Simulation summary

TaNbAu$_{8}$Ag$_{2}$ (space group P4/mmm), 1 + 1 superlattice
functional: GAM
formation energy: 0.04 eV/atom